Calculated properties

compound, symmetry, functional, real part ε_1 of the complex permittivity for 633 nm light, ε″(633 nm)
Pd4Pt5Sn4, "I4/m, tetragonal", r2SCAN, -3.8, 19
Sc2SbS, "Pnma, orthorhombic", r2SCAN, 5.9, 8.2
LaRuPdGe2, I-4m2, r2SCAN, -3.0, 17
Mg3Al4Ge2, "P-62m, hexagonal", r2SCAN, -3.9, 46
HfAgGe, I4/mmm, r2SCAN, 3.7, 20
Hf2TaB6, "P6/mmm, hexagonal", r2SCAN, -1.3, 13
Au2InSn2, "P2_1/m, monoclinic", r2SCAN, -25, 26
Ta3Ru4Zn, "P4/mmm, tetragonal", r2SCAN, 14, 28
CaMgGa2, "P4/mmm, tetragonal", r2SCAN, -18, 12
TlSe-type In0.5Ga0.5Se, -, r2SCAN+rVV10, 14, 6.2
Rh2IrTe6, "C2/m, monoclinic", r2SCAN, 14, 24
Hf3Ir2CuAl3, "P-62m, hexagonal", r2SCAN, -2.1, 26
Y2Pt5Zn5, "Pmmm, orthorhombic", r2SCAN, -8.5, 11
Zr2PtGa2, P4/mbm, r2SCAN, 9.5, 20
uranium trialuminide, "Pm-3m, cubic", r2SCAN, -1.1, 19
SrBi, "C2/m, monoclinic", r2SCAN+rVV10, 13, 10
Zr2VCo2, "Immm, orthorhombic", r2SCAN, -5.2, 35
RhPd2Au, "R-3m, rhombohedral", r2SCAN, -15, 23
Ta5GaB2, "I4/mcm, tetragonal", r2SCAN, 4.2, 20
CaMo6Se8, R-3, r2SCAN, 16, 5.5
Zr5Pt, "P4/mmm, tetragonal", r2SCAN, -7.1, 22
Zr2Ni6Si, C2/m, r2SCAN, -5.3, 20
LaCrFeC2, I-4m2, r2SCAN, -0.25, 17
Ti6Pt7Al16, "Fm-3m, cubic", r2SCAN, 7.7, 27
MgRuP, "P-62m, hexagonal", r2SCAN, 6.7, 15
ZrIrAl, "Pnma, orthorhombic", r2SCAN, 0.77, 19
NdPdSb, P63/mmc, r2SCAN, 2.5, 20
WNiRh2, "Pmmn, orthorhombic", r2SCAN, 12, 39
Sc2ZrPd5, Pbam, r2SCAN, -0.16, 16
TiNb2Zn, "P4/mmm, tetragonal", r2SCAN, -0.26, 25
LaAg7Ga5, "Imm2, orthorhombic", r2SCAN, -18, 22
Ta4CoNi, "I422, tetragonal", r2SCAN, -1.7, 27